Compound & Symmetry & System & Theory & Remark & Result \\
\hline
hexagonal molybdenum ditelluride & - & Cu interstitial defect & r2SCAN+rVV10 with HSE06 band edges + a hydrogenic model with r2SCAN's band mass & a lower state may be missing; not converged with the cell's size; less sure for a partly filled d or f shell & (+1/0) CTL above the VBM 1.16 eV; (+1/0) CTL below the CBM 0.03 eV \\
silicon & - & substitutional Au atom complexed with a substitutional In atom, net magnetization 1 μB (q = +1), 2 μB (q = 0) & HISS & the spin is unsure; this method missed its lab check & (+1/0) CTL above the VBM 0.24 eV; (+1/0) CTL below the CBM 1.18 eV \\
zinc-blende GaAs & F-43m & interstitial Ir, net spin 2 μB at charge +1 and 1 μB at charge 0, in a metastable form at charge +1 & HSE06 & the spin is unsure & (+1/0) CTL above the VBM 0.39 eV; (+1/0) CTL below the CBM 0.96 eV \\
4H-silicon carbide & P6$_{3}$mc, hexagonal & Ag interstitial defect, spin-polarized, total moment 1 μB at charge state 0 and 0 μB at charge state -1, not the lowest-energy structure but a metastable one at charge state -1 & HSE06 & one charge is never the lowest (negative U) & (0/−1) CTL above the VBM 2.57 eV; (0/−1) CTL below the CBM 0.57 eV \\
tetragonal zirconia & - & B interstitial defect & HSE06 & a lower state may be missing; the host's gap may be too narrow; this method missed its lab check & (+3/−1) CTL above the VBM 4.93 eV; (+3/−1) CTL below the CBM 0.81 eV \\
IGZO & P2/m, monoclinic & substitutional W on the In site complexed with a Zn antisite on the Ga site, cation-ordered cell, minimum-energy defect configuration for every charge state & HSE06 & not checked against measurements & (+2/+1) CTL above the VBM 2.40 eV; pressure coefficient of ε(+2/+1) − E$_{V}$ -35 meV/GPa; pressure coefficient of E$_{C}$ − ε(+2/+1) 58 meV/GPa \\
sinoite (disilicon dinitride oxide) & - & O antisite on the N site complexed with the N vacancy, lowest-energy configuration for each charge state & DD-r2SCAN & its two charges lie on unlike sites or axes; not checked against measurements & (−1/−2) CTL above the VBM 6.72 eV; pressure coefficient of ε(-1/-2) − E$_{V}$ 22 meV/GPa; pressure coefficient of E$_{C}$ − ε(-1/-2) 41 meV/GPa \\
Mo on an outer site of N in free-standing monolayer MoSi2N4 & - & - & rev-vdW-DF2 & such values missed their lab check & (0/−1) CTL above the VBM 1.62 eV; (0/−1) CTL below the CBM 0.15 eV; (0/-1) charge transition level relative to the vacuum level -3.96 eV \\